Cu2HgSnTe2S2 (C2), 119Sn Mössbauer spectrum by r2SCAN+rVV10 → tin isomer shift referenced to SnO₂ or CaSnO₃ 1.93 mm/s, QS(Sn) 0.31 mm/s, EFG tensor eigenvalue Vzz for Sn -3.67 ×10²¹ V/m², asymmetry parameter of the electric field gradient at Sn 0.14
SrRu2IrGa4 (R-3m), 99Ru Mössbauer spectrum by r2SCAN → ruthenium isomer shift referenced to metallic ruthenium -0.52 mm/s, Ru quadrupole coupling constant 0.08 mm/s, EFG tensor eigenvalue Vzz for Ru 1.09 ×10²¹ V/m², asymmetry parameter of the electric field gradient at Ru 0.00